1. bare β-Si<sub>3</sub>N<sub>4</sub> (0001) surface, N atom (bonded to 2 C and Hf) of intact adsorbed HfCp(NMe2)3, coverage 0.67 per nm²: r²SCAN on r²SCAN+rVV10 geometries (remark: the surface is metastable, as it has a lower form; partly dissociated, with a bond stretched by over 18%; at best metastable, as a reacted form is lower) ground-state Bader charge of N -1.26 e, Bader charge on core-ionised N, counting the hole's positive charge -1.19 e, adsorbate Bader electron gain in the core-hole state (overstates charge transfer) 0.26
2. NH<sub>2</sub> on (CH<sub>3</sub>)<sub>3</sub>CN-precovered Mo(321) (3.0 (CH<sub>3</sub>)<sub>3</sub>CN/nm²), 1.67 nm² cell: rev-vdW-DF2 (remark: this method missed its lab check on clean surfaces; the layer has a lower arrangement that the search missed; the search may have missed a lower arrangement of the layer) formation energy ΔE<sub>f</sub> with respect to gaseous NH<sub>3</sub> and H<sub>2</sub> -1.52 eV
3. OH-terminated α-cristobalite SiO<sub>2</sub>(101) with 4.9 OH nm⁻² as single silanols, reaction O-Al(OH)(OiPr)* + H2O → O-Al(OH)2* + iPrOH (co-reactant's ligand exchange; following O-H* + AlMe2(OiPr) → O-AlMe(OiPr)* + CH4 and then O-AlMe(OiPr)* + H2O → O-Al(OH)(OiPr)* + CH4; the grafted Al is bonded to one O and one OH of the surface), 1.63 nm² cell: r²SCAN+rVV10 new Al-O bond length in the product 1.70 Å, new H-O bond length in the product 0.97 Å
4. HfO<sub>2</sub>(001) (monoclinic, aminated, 3.8 bridging NH<sub>2</sub> + 3.8 bridging OH per nm²), surface Hf atom (bonded to 6 O, and to O of the adsorbate; 1.6 Å below the adsorbate-free surface's top heavy atom) beside reacted atomic O (turned into H2NO (with NH2 from the slab, on Hf)), coverage 0.95 per nm²: PBEsol ΔSCF on r²SCAN+rVV10 geometries (remark: its lab check passed, but had no case like this; the surface is metastable, as it has a lower form; other products may be lower; less sure for a transition metal in a compound) Hf 4f7/2 CLS relative to the substrate component -0.01 eV
5. Si vacancy near the Si<sub>3</sub>N<sub>4</sub>/Si(001) interface, 3.8 Å into the Si from interface 1, at a site bonded to 4 Si, Fermi level at the VBM of Si, against Si: r²SCAN (remark: one site in one model; the defect moves or rebonds away from this site; includes a wider rearrangement of the stack; the carrier is trapped on other atoms nearby; not converged with the cell's size; not checked against measurements) formation energy for a defect charge of 0 3.01 eV
6. non-crystalline Ga-Zn oxide of metal composition Ga:Zn = 5:1, H atom (neighbours Ga at 1.69 Å (which has 3 O), Ga at 1.78 Å (4 O), Ga at 2.10 Å (3 O); nearest O at 2.46 and 2.48 Å) at an O vacancy holding one H (charge 0; as H on metal; the missing O was bonded to 3 Ga; nearest metals Ga at 1.6 Å, Ga at 1.7 Å, Ga at 2.3 Å, Ga at 3.3 Å and Ga at 3.4 Å): HSE06 on r²SCAN geometries (remark: not checked against measurements; a learned potential made the glass; this form is never the stable one in HSE06) one-third of the trace of the ¹H hyperfine tensor 266 MHz, ¹H hyperfine interaction along the principal axis of weakest coupling 257 MHz, intermediate-magnitude principal value of the ¹H hyperfine tensor 258 MHz, principal hyperfine parameter A<sub>ii</sub> of ¹H (largest in magnitude) 285 MHz
7. SrTiO<sub>3</sub> in the cubic Pm-3m structure with 6.25% of the Ti atoms replaced by Hf (1.0×10²¹ cm⁻³), periodic array of neutral dopants, at the undoped r2SCAN lattice, no spin-orbit coupling: r²SCAN (remark: not checked against measurements; forms that distort the whole host were lower) VBM shift upon doping, with host-core alignment -0.023 eV, Bloch spectral weight of the VB edge 100 %, Hf contribution to the valence band maximum 0.0 %, dopant-induced CB edge shift (host-core reference) 0.040 eV, unfolded spectral weight of the conduction band minimum 86 %, Hf character of the CBM 0.6 %
8. bilayer of BiTeI (I-Bi-Te from the bottom) on BiTeI (Te-Bi-I from the bottom) in AbC AbC stacking, sites lettered from the bottom, anions in capitals: optB86b-vdW (remark: not checked against measurements; sensitive to the choice of valence shells) interlayer gap Δz between the interfacial atomic planes 3.275 Å
9. a Ge dangling bond (backed by two Si and one Ge) with added OH near the interface of SiO2 on relaxed Si0.75Ge0.25(001), 0.9 Å into the Si0.75Ge0.25 from interface 1: HISS (remark: one site in one model; the site was built around H, so may be tight; a lower structure may be missing; not checked against measurements) BE relative to a free OH radical (positive = bound), charge state 0 initial and final 3.93 eV, binding energy relative to the gas-phase OH radical (positive when bound), Fermi energy at the VBM of Si<sub>0.75</sub>Ge<sub>0.25</sub> 3.93 eV, passivation energy relative to a free OH radical (positive for binding), mid-gap Fermi level in Si<sub>0.75</sub>Ge<sub>0.25</sub> 3.93 eV, binding energy (positive if bound) relative to a free OH radical, Fermi level at the CBM of Si<sub>0.75</sub>Ge<sub>0.25</sub> 3.45 eV
10. freestanding AlN thin film with (110) surfaces and 10 cation layers derived from the Fm-3m rocksalt structure, 2×2 cell, with 5 H2O taken up on each face per 46 Å² cell: r²SCAN+rVV10 (remark: not checked against measurements) mean Bader charge of 4-coordinate oxygen at the surface -1.70 e, mean bond distance from surface OH to its 2 neighbouring cations 1.88 Å, mean Bader charge q<sub>B</sub> of surface OH species shared by 2 metal centres -0.87 e
11. elemental silicon (Fd-3m, cubic), cleavage along a (111) plane doped with P at Si sites, 3.9 P per nm² or 1 per 2 primitive cells of the plane, neutral cell, cut between atomic planes 2.36 Å apart: r²SCAN (remark: on a k-mesh that may miss the band edges) computed band gap at large rigid separation 0.42 eV
12. bare Ir(111) surface, ordered monolayer of the alkyne C20H38 (R-C≡CH → RCC* + ½ H2, R = octadecyl): rev-vdW-DF2 (remark: not checked against measurements; a thicker slab probably binds a little more strongly; a small difference, which magnifies errors) differential reaction energy per molecule from 3.93 to 4.49 molecules/nm² (negative = favorable) -2.1 eV, differential reaction energy per molecule from 4.49 to 5.24 molecules/nm² (negative = favorable) -1.5 eV
13. clean (110) surface of GaAs strained in-plane by −3.0%, neutral Al atom on Ga's site, 1.27 nm² cell: rev-vdW-DF2//r²SCAN+rVV10 (remark: r2SCAN+rVV10 missed its lab check) ΔE<sub>seg</sub> from layer 6 to the surface layer, negative when the atom prefers the surface layer 0.22 eV, segregation energy, 6th atomic layer → 2nd atomic layer (negative = favourable) 0.00 eV, energy change on moving the atom from the sixth layer to the third layer 0.01 eV, ΔE<sub>seg</sub> (L6 → L4), <0 favourable 0.00 eV
14. Se-doped wurtzite ZnO (8.33% anion substitution), stress-free, Zn48O44Se4 cell, lowest unconstrained path found for polarization reversal in 48 formula units: r²SCAN+rVV10 (remark: not checked against measurements) energy barrier to polarisation reversal, ΔE<sub>b</sub> 66.9 meV per formula unit
15. clean Cu(111) surface, surface Cu atom (bonded to 9 Cu, and to C of the adsorbate; 0.1 Å above the adsorbate-free surface's top heavy atom; one of 3 alike) beside intact adsorbed ScCp3, coverage 1.14 per nm²: r²SCAN+rVV10 (remark: partly dissociated, with a bond stretched by over 18%) minimum bond distance r<sub>min</sub>(Cu–Cu) 2.50 Å, largest bonded Cu–Cu distance 2.62 Å, r(Cu_surf–C_ads) 2.25 Å
16. baddeleyite (zirconium(IV) oxide), Ge–Ti defect pair (GeZr–TiZr), in its lowest form at each charge: DD-r²SCAN (remark: not checked against measurements) Ω<sub>rel</sub> for q = -2 with E<sub>F</sub> at the valence-band maximum 7.0 Å^3, relaxation volume ΔV<sub>rel</sub> of the -2 charge state, Fermi energy at the conduction band edge 6.4 Å^3, rate of change of the formation energy with equibiaxial tensile strain in (001), charge -2, Fermi level at the top of the valence band -54 meV/%, slope of defect formation energy vs. tensile strain, uniaxial stress along [100], charge -2, Fermi level at the valence band edge -125 meV/%
17. wurtzite GaN (P63mc), Li on Ga's site next to O on N's site, charge -1, atom: O with 3 Ga at 1.94 to 1.95 Å and 1 Li at 2.12 Å, part of the defect: HSE06 ΔSCF on r²SCAN geometries (remark: such values missed their lab check) O 1s XPS chemical shift vs. O on the N site (q = +1) -1.30 eV
18. alpha-aluminum(III) oxide (R-3c, rhombohedral), Hf–O defect pair (Hf<sub>Al</sub>–O<sub>i</sub>), charge 0, spin 1/2, about C1 symmetry, nucleus: Al with 6 O at 1.84 to 2.00 Å, 1.84 Å from the atom with the most spin: PBEsol on HSE06 geometries (remark: this charge is never the stable one) aluminum-27 nuclear quadrupole coupling eQV_zz/h 4.20 MHz, Voronoi spin population of the atom -0.004 electrons
19. amorphous In-Ga-Zn oxide (In:Ga:Zn = 10:1:1), random atom, defect-free: r²SCAN ΔSCF (remark: not checked against measurements; a learned potential made the glass) ΔBE(Zn 2p) relative to the Zn mean in the defect-free film (max of 14 sites) 0.42 eV, 1σ of the Zn 2p CLS (N = 14 sites) 0.27 eV, mean Zn 2p core-level binding-energy shift over the 8 sites bonded to 4 O (relative to the Zn mean in the defect-free film) 0.01 eV, mean Zn 2p core-level binding-energy shift over the 6 sites bonded to 5 O (relative to the Zn mean in the defect-free film) -0.13 eV
20. sinoite (disilicon dinitride oxide), antisite O on the N sublattice (ON), net spin 0 μB at charge +1 and 1 μB at charge 0: DD-r²SCAN (remark: one charge is never the lowest (negative U); such values missed their lab check) vertical electron photoionization energy of the defect in charge state 0 5.68 eV, E<sub>em</sub> for hole capture at q = 0 (vertical, if radiative) 2.37 eV
21. amorphous-phase In<sub>2</sub>O<sub>3</sub>, O atom (of a hydroxyl; neighbours In at 2.32 Å (which has 6 O), In at 2.32 Å (5 O), In at 2.38 Å (5 O); H at 0.977 Å; 0.98 Å from the defect) at an O vacancy holding two H (charge +2; as one H on metal and a hydroxyl; the missing O was bonded to 4 In; nearest metals In at 2.1 Å, In at 2.1 Å, In at 2.4 Å, In at 2.6 Å and In at 3.5 Å): r²SCAN (remark: not checked against measurements; a learned potential made the glass; without the cell's charged background, about 0.2 eV higher per unit of positive charge; with the core hole its sign may differ) O 1s binding energy shift in the initial-state approximation, relative to the O mean in the pristine film 1.60 eV, change in the atom's initial-state O 1s binding energy on introducing the defect 1.72 eV
22. transition state of the gas-phase abstraction Co(acac)2 + O → Co(CH3C(O)CHC(CH2)O)(acac) + OH, sextet path; acac: acetylacetonate: ωB97X-D3(BJ) d(C–H) of the breaking bond 1.35 Å, C–H Mayer BO (bond being broken) 0.54, O-H distance (forming bond) 1.31 Å, Mayer bond order of the forming O-H bond 0.36
23. bare Ta(110) surface, ordered monolayer of the sulfonic acid C18H38O3S (R-SO3H → RSO3* + ½ H2, R = octadecyl), 5.21 molecules per nm², 2 per cell: rev-vdW-DF2 (remark: this kind of calculation missed its lab check; such tilts were far too large) average tilt of the tails away from the perpendicular to the surface 25 °
24. missing oxygen atom with 2 added hydrogen atoms near the monolayer-MoS<sub>2</sub>/amorphous-HfO<sub>2</sub> interface, 1.1 Å into the amorphous HfO2 from interface 1: HISS (remark: one site in one model; the defect moves or rebonds away from this site; a lower structure may be missing; the passivant doesn't stay bonded at the defect; not checked against measurements) binding energy (positive if bound) relative to 2 free H atoms (Fermi level at the VBM of monolayer MoS2) 8.78 eV, binding energy (positive if bound) relative to 2 free H atoms (Fermi level at mid-gap of monolayer MoS2) 6.64 eV, binding energy (positive if bound) relative to 2 free H atoms (Fermi level at the CBM of monolayer MoS2) 4.50 eV
25. gas-phase protolysis RuCp2 + CH3C(O)OH → Ru(CH3C(O)O)Cp + CpH: PBE0-D3(BJ)//ωB97X-D3(BJ) (remark: the same calculation in ωB97M-V missed its lab check on transition metals' reaction enthalpies) enthalpy of reaction at 298 K 199.3 kJ mol⁻¹
26. the reaction Pt(CH3)(Cp)* → Pt(CH3)* + (Cp)* on Pt(111): harmonic transition-state theory on r²SCAN+rVV10//rev-vdW-DF2 (remark: the same calculation in rev-vdW-DF2 missed its lab check on barriers; the saddle has no imaginary mode on a rigid slab) log10 of the site-normalized backward rate constant in s⁻¹ at unit coverages, 300 °C 7.0
27. amorphous In-Ga-Zn-O (In:Ga:Zn = 1:1:2), O atom (bonded to 2 In and 1 Zn; 3.69 Å from the defect) at an O vacancy with one H 4.3 Å away (charge -1; as H on metal; the missing O was bonded to 2 In and 2 Zn; the metals nearest to the vacant site are In at 1.7 Å, Zn at 1.9 Å, Zn at 2.0 Å, Zn at 2.6 Å and Zn at 3.3 Å): r²SCAN (remark: not checked against measurements; a learned potential made the glass; it may ionize in a larger cell; metals trap two of the electrons, and in HSE06 such forms are almost never as stable as charge +1; includes a lasting rearrangement of the glass; without the cell's charged background, about 0.2 eV higher per unit of positive charge; with the core hole its sign may differ) O 1s binding energy shift in the initial-state approximation, relative to the O mean in the pristine film -0.20 eV, change in the atom's initial-state O 1s binding energy on introducing the defect -0.19 eV
28. amorphous Ga-Zn oxide (Ga:Zn = 1:1), O atom (bonded to 4 Zn; 3.14 Å from the defect) at an O vacancy (charge 0; the missing O was bonded to 2 Ga and 2 Zn; nearest metals Ga at 1.2 Å, Ga at 1.6 Å, Zn at 2.4 Å, Zn at 2.4 Å and Zn at 3.4 Å): LAK on r²SCAN geometries (remark: such values missed their lab check; a learned potential made the glass) nuclear quadrupole coupling constant C_Q of ¹⁷O -1.44 MHz
29. near-interface V_Ga for SiO<sub>2</sub> on polar-face GaN, 0.6 Å into the GaN from interface 1, the Ga face, (0001), of GaN against SiO2, at a site bonded to 3 N + 1 O: TASK (remark: one site in one model; a nearby site is lower; a lower state of another sort isn't counted; includes a wider rearrangement of the stack; the carrier is trapped on other atoms nearby; the same calculation in HSE06 missed its lab check) effective correlation energy U_eff at charge state 0 0.01 eV, effective correlation energy U_eff at charge state -1 -1.12 eV
30. single Ge impurity in porous organosilicate glass (SiCOH) with methyl groups numbering two-thirds of the Si atoms, charge 0, mean over cells' lowest sites: DD-PBE0 on r²SCAN geometries (remark: not checked against measurements; the glass is a bond-switching model) insertion energy relative to an isolated Ge atom -1.96 eV
31. non-crystalline In-Ga oxide of metal composition In:Ga = 2:1, O atom (bonded to 3 In and 1 Ga at 2.00 to 2.31 Å), defect-free, quenched sample 3: r²SCAN (remark: such values missed their lab check; a learned potential made the glass) nuclear quadrupole coupling constant C_Q of ¹⁷O -1.64 MHz, quadrupolar asymmetry parameter η<sub>Q</sub> 0.84
32. Al adatom at a close-packed V(110) step: transition-state theory on RPBE with PBEsol's prefactor (remark: the same calculation in r2SCAN+rVV10 missed its lab check on barriers; the prefactor is assumed, and may be tenfold off; only a scale, as the barrier is under 3 kT) exchange rate per path for step descent at 400 °C 1.8e+11 s⁻¹